Calculated properties

* N vacancy near the interface of Si₃N₄ deposited on the polar faces of Al₀.₂₅Ga₀.₇₅N, 0.8 Å into the Al0.25Ga0.75N from interface 2, the N face, (000-1), of Al0.25Ga0.75N against Si3N4, total charge +1, reaction: the N vacancy + H2 → 2 H on its cations: HSE06 (remark: one path at one site in one model; the H2 is bound to the site; a doubtful saddle; no saddle lies above both ends; more than one step, with one saddle converged; the path dips below its end; not checked against measurements) reverse reaction barrier 1.29 eV
* threefold-coordinated Si atom with one dangling bond and three Si neighbours, near the interface between HfO₂ and Si(001), 0.7 Å into the Si from interface 2, the lower (001) face of Si against HfO2, total charge 0, reaction: Si-H + H2O → Si-OH + H2: r2SCAN+rVV10 (remark: one path at one site in one model; an end point may not be fully relaxed; more than one step, with one saddle converged; the path dips below its end; not checked against measurements) reverse reaction barrier 1.51 eV